- Ti (P6_3/mmc), added Cu atom, occupying a Ti site after displacing its Ti atom: r2SCAN atomic magnetic moment of copper 0 Bohr magnetons, defect relaxation volume 12.9 Å³, minimum Cu-Ti distance 2.29 angstrom